Computed values

DD-PBE0 on HSE06 geometries predicts that a Pt dopant on an Al site in wurtzite AlN (P6_3mc) (charge 0, spin 3/2, about C3v symmetry, nucleus: Al with 4 N at 1.89 to 1.91 Å, 5.02 Å from the atom with the most spin) has a ²⁷Al nuclear quadrupole coupling constant (NQCC) of 2.35 MHz and a net unpaired spin inside the atomic Voronoi polyhedron of 0.004 electrons. DFT-r2SCAN predicts that interstitial O in bixbyite In2O3 (charge -2, C3 symmetry) has a ⟨d(O–In)⟩ (defect O, 4 neighbors, 80-site cell, 1 k-point) of 2.154 Å and a net spin magnetic moment of 0 μB.